DFT results

Within LAK on r2SCAN geometries, a Ga atom (bonded to 4 O; 3.55 Å from the defect) at an O vacancy holding two H (charge +2; as one H on metal and a hydroxyl; the missing O was bonded to 2 In, 1 Ga and 1 Zn; nearest metals In at 2.0 Å, Zn at 2.1 Å, Ga at 2.3 Å, In at 2.8 Å and Zn at 3.2 Å) in amorphous InGaZnO4 (remark: such values missed their lab check; a learned potential made the glass; the sign means little, as η is near 1) is found to have a gallium-71 quadrupolar coupling C_Q of 25.0 MHz.
Within LAK on r2SCAN geometries, a Ga atom (bonded to 4 O at 1.81 to 1.86 Å) in amorphous 2:2:1 indium-gallium-zinc oxide (pristine, quenched model 1) (remark: such values missed their lab check; a learned potential made the glass; the sign means little, as η is near 1) is found to have a gallium-71 quadrupolar coupling C_Q of 18.1 MHz.
A Ga atom (bonded to 5 O at 1.86 to 2.11 Å) in amorphous 2:1:1 indium-gallium-zinc oxide (pristine, quenched model 2) was studied in r2SCAN meta-GGA (remark: such values missed their lab check; a learned potential made the glass), where its gallium-71 quadrupolar coupling C_Q equals -15.4 MHz and its asymmetry parameter of the nuclear quadrupole interaction equals 0.40.
A Ga atom (bonded to 4 O; 3.73 Å from the defect) at an O vacancy (charge +2; the missing O was bonded to 2 In and 1 Ga; nearest metals In at 2.5 Å, In at 2.6 Å, Ga at 2.9 Å, Ga at 3.1 Å and In at 3.5 Å) in In-Ga-O in the amorphous phase (In:Ga at. ratio 3:1) was studied in LAK on r2SCAN geometries (remark: such values missed their lab check; a learned potential made the glass; the sign means little, as η is near 1), where its gallium-71 quadrupolar coupling C_Q equals -7.1 MHz.
A Ga atom (bonded to 4 O; to 5 O without the defect; 3.12 Å from the defect) at interstitial H (charge -1; as a hydroxyl; nearest metals Ga at 2.5 Å, In at 2.6 Å, Ga at 2.7 Å, Ga at 3.0 Å and Ga at 3.1 Å) in amorphous In-Ga oxide (In:Ga = 1:5) was studied in LAK on r2SCAN geometries (remark: such values missed their lab check; a learned potential made the glass; metals trap two of the electrons, and in HSE06 such forms are almost never as stable as charge +1; the sign means little, as η is near 1), where its gallium-71 quadrupolar coupling C_Q equals -25.4 MHz.
Within HSE06 on r2SCAN geometries, a Ga atom (bonded to 6 O; 3.28 Å from the defect) at an O vacancy holding two H (charge 0; as two H on metals; the missing O was bonded to 3 Ga; nearest metals Ga at 1.8 Å, Ga at 1.8 Å, Ga at 2.5 Å, Ga at 3.1 Å and Ga at 3.5 Å) in a-Ga2O3 (remark: such values missed their lab check; a learned potential made the glass) is found to have a gallium-71 quadrupolar coupling C_Q of 9.6 MHz.
Within HSE06 on r2SCAN geometries, a Ga atom (bonded to 4 O; 3.66 Å from the defect) at an O vacancy holding one H (charge +1; as H on metal; the missing O was bonded to 2 In and 2 Zn; nearest metals Zn at 1.8 Å, In at 2.1 Å, In at 2.5 Å, Zn at 2.6 Å and In at 3.1 Å) in amorphous 3:1:2 indium-gallium-zinc oxide (remark: such values missed their lab check; a learned potential made the glass) is found to have a gallium-71 quadrupolar coupling C_Q of -12.9 MHz.
Within HSE06 on r2SCAN geometries, a Ga atom (bonded to 4 O at 1.79 to 1.90 Å) in amorphous 2:3:1 indium-gallium-zinc oxide (pristine, quenched model 2) (remark: such values missed their lab check; a learned potential made the glass) is found to have a gallium-71 quadrupolar coupling C_Q of 22.9 MHz.